1. Ti₆ZnAs₂ (P6̄2m): r2SCAN mean density of states in a window of roughly ±0.2 eV centred on E_F 0.668 states/eV per atom
2. HfPd₂Si (P6₃/mmc), with the lattice vectors of HfPd₂Al: HSE06 mean density of states in a window of roughly ±0.2 eV centred on E_F 0.476 states/eV per atom
3. Ga2NSb (Pmc21), +1.2% uniaxial strain along [100]: PBEsol mean density of states in a window of roughly ±0.2 eV centred on E_F 0.210 states/eV per atom, energy difference ΔE with respect to the unstrained lattice 0.619 meV atom⁻¹, σ (uniaxial, tension positive) 0.878 GPa
4. NbIr (Cmcm): r2SCAN mean density of states in a window of roughly ±0.2 eV centred on E_F 0.634 states/eV per atom, Fermi velocity averaged over the Fermi surface 4.114 10⁵ m/s, orientationally averaged unscreened plasma frequency 4.738 eV, ⟨ρλ⟩ (orientational average) 11.35 10⁻¹⁶ Ω m²
5. Hf₅W (P4/mmm): HISS mean density of states in a window of roughly ±0.2 eV centred on E_F 1.027 states/eV per atom, modulus of rigidity (Hill average) 50.99 GPa, E_Hill 133.7 GPa, C11 206.1 GPa, C12 65.24 GPa, C13 97.76 GPa
6. Co₂HfSi₂ (I4/mmm), ε_biax = -2% in the (110) plane: WC mean density of states in a window of roughly ±0.2 eV centred on E_F 0.522 states/eV per atom
7. ZnRu₂B₂ (P4/mbm): r2SCAN mean density of states in a window of roughly ±0.2 eV centred on E_F 0.354 states/eV per atom
8. Rh2GaGe (Fm-3m): optB88-vdW mean density of states in a window of roughly ±0.2 eV centred on E_F 0.955 states/eV per atom, Fermi velocity averaged over the Fermi surface 2.823 10⁵ m/s
9. Si₂Al₃ (R3̄m): r2SCAN mean density of states in a window of roughly ±0.2 eV centred on E_F 0.360 states/eV per atom, orientationally averaged unscreened plasma frequency 12.07 eV, unscreened plasma energy in the basal plane 12.36 eV, bare c-axis plasma frequency ω_p,c 11.48 eV, ⟨ρλ⟩ (orientational average) 5.325 10⁻¹⁶ Ω m², product of resistivity and electron mean free path in the ab plane 5.094 10⁻¹⁶ Ω m²
10. In₃AlNSb₃ (Amm2): r2SCAN mean density of states in a window of roughly ±0.2 eV centred on E_F 0.209 states/eV per atom
11. CaFeO2 (P4/mmm), on the lattice of CaCuO2: PBEsol mean density of states in a window of roughly ±0.2 eV centred on E_F 0.455 states/eV per atom, Fermi velocity averaged over the Fermi surface 3.711 10⁵ m/s, degree of spin polarisation around E_F -58.32 %, maximum site-projected spin moment 2.584 Bohr magnetons
12. Cu₄SnBi (F4̄3m): r2SCAN+SOC mean density of states in a window of roughly ±0.2 eV centred on E_F 0.304 states/eV per atom
13. FeCoAl₂ (Fm3̄m), at 5 GPa: HSE12 mean density of states in a window of roughly ±0.2 eV centred on E_F 0.220 states/eV per atom, Fermi velocity averaged over the Fermi surface 8.598 10⁵ m/s
14. BaRuAs (P4/nmm), ε_biax = -1% in the (001) plane: LDA+SOC mean density of states in a window of roughly ±0.2 eV centred on E_F 0.695 states/eV per atom
15. LaPtIn₃ (I4mm), ε_biax = -2% in the (001) plane: r2SCAN+D3(BJ)-ATM+SOC mean density of states in a window of roughly ±0.2 eV centred on E_F 0.423 states/eV per atom, energy difference ΔE with respect to the unstrained lattice 1.456 meV atom⁻¹, ⟨σ_∥⟩ (tension positive) -0.921 GPa
16. NiAg₂Zn₃ (P4/mmm): WC mean density of states in a window of roughly ±0.2 eV centred on E_F 0.379 states/eV per atom